Calculated properties

* MoKF7 (space group R3), (12-32)-oriented surface: r2SCAN+rVV10 E_surf 0.30 J m-2
* zirconium dodecaboride (space group Fm-3m), (110)-oriented surface: r²SCAN (remark: perhaps lowered by a distortion) E_surf 2.60 J m-2
* VKCl6 (space group I-4), (103)-oriented surface: r2SCAN+rVV10 (remark: may be polar) E_surf 0.20 J m-2
* CuNi2Co4FeB4 (space group Pm), (30-1)-oriented surface: r²SCAN E_surf 2.67 J m-2
* HgCu2SiS4 (space group I-4), (101)-oriented surface: r²SCAN E_surf 0.39 J m-2
* Tl3SbS3 (space group R3m), (31-42) surface: r2SCAN+rVV10 E_surf 0.34 J m-2
* Cs5SiBiAs2 (space group P21/m), (20-1) surface: r²SCAN E_surf 0.12 J m-2
* BaAg2Te2 (space group Pnma), (012) surface: r2SCAN+rVV10 E_surf 0.58 J m-2
* SiB4As3 (space group P-43m), (111)-oriented surface: r2SCAN+rVV10 E_surf 1.82 J m-2
* beryllium telluride (space group P63mc), (11-21)-oriented surface: r²SCAN (remark: may be polar) E_surf 0.58 J m-2
* AlPtNb4Ta2 (space group Pmmm), (001)-oriented surface: r²SCAN E_surf 2.48 J m-2
* TaSi2 (space group I4/mmm), (001) surface: r²SCAN E_surf 1.94 J m-2
* Si2Te3 (space group C2/c), (310) surface: r²SCAN E_surf 0.05 J m-2
* Be2NOF5 (space group P212121), (010) surface: r2SCAN+rVV10 (remark: perhaps lowered by a distortion) E_surf 0.32 J m-2
* ZnV4O11 (space group C2/m), (10-1) surface: r²SCAN E_surf 0.37 J m-2
* W2TaB (space group Cmcm), (041)-oriented surface: r²SCAN E_surf 3.39 J m-2
* δ-lanthanum metaborate, (011)-oriented surface: r²SCAN E_surf 1.10 J m-2
* SnMg2Te4 (space group I-4), (114)-oriented surface: r2SCAN+rVV10 (remark: may be polar) E_surf 0.54 J m-2
* rock-salt lanthanum monoxide (space group Fm-3m), (100)-oriented surface: r²SCAN E_surf 0.85 J m-2
* Zr5C4O (space group R-3m), (0001)-oriented surface: r²SCAN E_surf 1.16 J m-2
* Cu2NaAsSe4 (space group I-42m), (100)-oriented surface: r²SCAN (remark: perhaps lowered by a distortion) E_surf 0.27 J m-2
* SnTi3O8 (space group Pm), (001)-oriented surface: r²SCAN E_surf 0.72 J m-2
* TaTi2B4 (space group Imm2), (110)-oriented surface: r²SCAN E_surf 3.35 J m-2
* Nb5V4O12 (space group Pmn21), (001) surface: r2SCAN+U (remark: may be polar) E_surf 1.96 J m-2
* Sn5TeS4 (space group Cc), (010)-oriented surface: r²SCAN E_surf 0.10 J m-2
* CdSbAs (space group I212121), (100) surface: r2SCAN+rVV10 E_surf 0.62 J m-2
* RhGa6 (space group Ccce), (001) surface: GGA-PBEsol E_surf 0.79 J m-2
* Mg2Ga4Al (space group I4/mmm), (101) surface: r²SCAN E_surf 0.80 J m-2
* Ni2YSi2 (space group I4/mmm), (112)-oriented surface, without spin polarization: r²SCAN E_surf 1.81 J m-2
* Zn2AuInTe4 (space group I-42m), (101) surface: r²SCAN E_surf 0.29 J m-2
* Pd5Ba (space group P6/mmm), (20-21)-oriented surface: r²SCAN E_surf 1.25 J m-2
* orthorhombic SnTi3, (001)-oriented surface: r²SCAN E_surf 1.61 J m-2